rearranged form of amorphous SiO2 with free OH, then modified (added HF: 5.5 per nm²), recoil ejection of SiF2(OH) from the surface, kick along the outward normal to the group SiF2(OH) as a whole, which has 1 Si-O bond to the surface and whose Si lies 1.40 Å below the highest atom, 1.45 nm² cell at 0 K, one trajectory after a recoil of 14.24 eV; r2SCAN molecular dynamics (remark: a learned potential made the glass); kinetic energy of SiF₂(OH) along the surface normal at t = 127.3 fs: 0.75 eV; kinetic energy of SiF₂(OH) along the surface normal at t = 164.8 fs: 0.69 eV; kinetic energy of SiF₂(OH) along the surface normal at t = 204.96 fs: 0.70 eV